Computed values

According to r²SCAN + one-dimensional multiphonon theory with HSE06 coupling, germanium on the silicon site next to interstitial hydrogen in β-Si3N4 (#176) (M_tot = 0 μ_B at q = +1, M_tot = 1 μ_B at q = 0) (remark: it has rearranged away from the named sites; one charge is never the lowest (negative U); one vibration describes it poorly; from an extrapolated curve; other routes probably dominate; such values missed their lab check badly, and real capture can be far faster) has an electron-capture cross section of the +1 charge state at 300 K, direct multiphonon process of 1.6e-22 cm².